Simulation summary

1. Cr₃HC₂O₂ (#187): PBE calculated band gap E_g 0.0 eV
2. Cu₂Si₄O₉ (#5): r2SCAN calculated density 2.74 g cm⁻³, decomposition energy (negative if stable) 63 meV/atom, cohesive energy E_c 5.92 eV per atom
3. Rb4LiAgO4 (C2/m): HSE06 formation enthalpy -0.9 eV per atom
4. Cs₂Li₂(O₂)(OH)₂ (#71): r2SCAN calculated density 3.27 g cm⁻³, decomposition energy (negative if stable) 58 meV/atom, cohesive energy E_c 3.48 eV per atom